The reaction In* + Al(C2H5)3(g) → [1 Al in In's place]* + In(C2H5)3(g) at a top In atom (originally bonded to 5 O) on bare bixbyite In2O3(111) (1.78 nm² cell) was studied in r2SCAN+rVV10 (remark: not checked against measurements), where its calculated reaction energy of the conversion reaction equals -1.56 eV. The reaction Hf* + 2 Al(CH3)3(g) → [2 Al in Hf's place, with 2 CH3 adsorbed]* + Hf(CH3)4(g) at a top Hf atom (originally bonded to 6 O) on pristine monoclinic HfO2(-111) (1.31 nm² cell) was studied in r2SCAN+rVV10 (remark: not checked against measurements; a state may be metastable), where its calculated reaction energy of the conversion reaction equals -0.45 eV. Within rev-vdW-DF2//r2SCAN+rVV10, the reaction Ti* + WCl6(g) → [1 W in Ti's place, with 2 Cl adsorbed]* + TiCl4(g) at a top Ti atom (originally bonded to 5 O) on (110) face of rutile TiO2 without adsorbates (1.15 nm² cell) (remark: not checked against measurements; sensitive to the slab's thickness) is found to have a calculated reaction energy of the conversion reaction of -1.10 eV. The reaction Al* + TaCl5(g) → [1 Ta in Al's place, with 2 Cl adsorbed]* + AlCl3(g) at a top Al atom (originally bonded to 3 O) on clean α-Al2O3(0001) (1.37 nm² cell) was studied in r2SCAN+rVV10 (remark: not checked against measurements), where its calculated reaction energy of the conversion reaction equals -2.14 eV. The reaction Cu* + SiCl4(g) → [1 Si in Cu's place, with 2 Cl adsorbed]* + CuCl2(g) at a top Cu atom (originally bonded to 3 O) on bare CuO(111) (1.39 nm² cell) was studied in rev-vdW-DF2//r2SCAN+rVV10 (remark: not checked against measurements; another spin state is close in energy; electrons also move or pair; its electronic state is in doubt; r2SCAN+rVV10 distorts this crystal's cell), where its calculated reaction energy of the conversion reaction equals -1.66 eV. Within RPBE//r2SCAN+rVV10, the reaction Co* + TiCl4(g) → [1 Ti in Co's place, with 2 Cl adsorbed]* + CoCl2(g) at a top Co atom (originally bonded to 5 O) on clean (100) surface of CoO (1.42 nm² cell) (remark: not checked against measurements; a structure isn't fully relaxed) is found to have a calculated reaction energy of the conversion reaction of -0.73 eV. Within RPBE//r2SCAN+rVV10, the reaction Ni* + Ga(CH3)3(g) → [1 Ga in Ni's place, with 1 CH3 adsorbed]* + Ni(CH3)2(g) at a top Ni atom (originally bonded to 5 O) on clean (100) surface of NiO (1.38 nm² cell) (remark: not checked against measurements; another spin state is close in energy) is found to have a calculated reaction energy of the conversion reaction of 0.62 eV. The reaction Zn* + Ga(CH3)3(g) → [1 Ga in Zn's place, with 1 CH3 adsorbed]* + Zn(CH3)2(g) at a top Zn atom (originally bonded to 3 O) on pristine wurtzite ZnO(10-10) (1.34 nm² cell) was studied in RPBE//r2SCAN+rVV10 (remark: not checked against measurements), where its calculated reaction energy of the conversion reaction equals -0.94 eV. Within HSE06-D3(BJ)//r2SCAN+rVV10, the reaction Mg* + TaCl5(g) → [1 Ta in Mg's place, with 3 Cl adsorbed]* + MgCl2(g) at a top Mg atom (originally bonded to 5 O) on bare MgO(100) (1.41 nm² cell) (remark: not checked against measurements) is found to have a calculated reaction energy of the conversion reaction of -2.01 eV. Within HSE06-D3(BJ)//r2SCAN+rVV10, the reaction Ga* + MoF6(g) → [1 Mo in Ga's place, with 3 F adsorbed]* + GaF3(g) at a top Ga atom (originally bonded to 3 O) on clean β-Ga2O3(010) (1.37 nm² cell) (remark: not checked against measurements; the surface is metastable, as it has a lower form) is found to have a calculated reaction energy of the conversion reaction of -4.37 eV. Within HSE06-D3(BJ)//r2SCAN+rVV10, the reaction Cu* + TiCl4(g) → [1 Ti in Cu's place, with 3 Cl adsorbed]* + CuCl(g) at a top Cu atom (originally bonded to 1 O) on clean (111) surface of Cu2O (1.24 nm² cell) (remark: not checked against measurements; a state may be metastable) is found to have a calculated reaction energy of the conversion reaction of -2.12 eV. The reaction Sc* + SiCl4(g) → [1 Si in Sc's place, with 1 Cl adsorbed]* + ScCl3(g) at a top Sc atom (originally bonded to 5 O) on clean bixbyite Sc2O3(111) (1.67 nm² cell) was studied in r2SCAN+rVV10 (remark: not checked against measurements), where its calculated reaction energy of the conversion reaction equals -1.10 eV. Within HSE06-D3(BJ)//r2SCAN+rVV10, the reaction La* + Al(CH3)3(g) → [1 Al in La's place]* + La(CH3)3(g) at a top La atom (originally bonded to 6 O) on hexagonal La2O3(0001) with no adsorbed species (1.20 nm² cell) (remark: not checked against measurements) is found to have a calculated reaction energy of the conversion reaction of 4.28 eV. The reaction Y* + BF3(g) → [1 B in Y's place]* + YF3(g) at a top Y atom (originally bonded to 5 O) on clean bixbyite Y2O3(111) (1.94 nm² cell) was studied in RPBE//r2SCAN+rVV10 (remark: not checked against measurements), where its calculated reaction energy of the conversion reaction equals 1.76 eV. Within r2SCAN+rVV10, the reaction Zr* + TiCl4(g) → [1 Ti in Zr's place]* + ZrCl4(g) at a top Zr atom (originally bonded to 6 O) on pristine monoclinic ZrO2(-111) (1.33 nm² cell) (remark: not checked against measurements) is found to have a calculated reaction energy of the conversion reaction of 0.70 eV. The reaction Cr* + NbF5(g) → [1 Nb in Cr's place, with 2 F adsorbed]* + CrF3(g) at a top Cr atom (originally bonded to 5 O) on clean (01-12) surface of Cr2O3 (1.32 nm² cell) was studied in HSE06-D3(BJ)//r2SCAN+rVV10 (remark: not checked against measurements), where its calculated reaction energy of the conversion reaction equals -0.06 eV.